Simulation summary

| crystal | space group | case | theory | remark | Mo-rich equilibrium activation enthalpy of diffusion via V_Mo, with its most stable site as the zero of energy [eV] | equilibrium E_a for Mo-vacancy-assisted diffusion from the ground-state site, Si-rich [eV] |
|---|---|---|---|---|---|---|
| Mo₃Si | No. 223 | Zr solute, rich limits from the elemental reference phases or the onset of spontaneous vacancy formation, neglecting secondary compound phases | PBEsol on r2SCAN geometries | the same calculation in r2SCAN missed its lab check | 5.36 | 4.87 |